Calculated properties

| Formula | Case | Method | Length of the breaking N-N bond at the TS [Å] | Magnitude of the imaginary frequency at the transition state in the rigid-slab approximation [cm-1] | net atomic Bader charges summed over the adsorbate in the transition state [e] | Zero-point vibrational energy correction to the forward reaction barrier [eV] |
|---|---|---|---|---|---|---|
| reaction N2H4* → 2 NH2* on Ru(0001) precovered with 1.3 PhEt per nm² | 1.59 nm² cell, PhEt: ethylbenzene | rev-vdW-DF2 | 1.84 | 430 | -0.13 | -0.09 |